* GaBAsSb in Pmm2: DFT (r2SCAN) ρ_calc 5.599 g/cc, nearest-neighbor distance averaged over all atoms 2.294 Å, cell parameter a 3.811 Å, unit-cell edge length b 3.854 Å, lattice constant c 5.598 Å, average of the 4 shortest interatomic distances from the B site 2.267 Å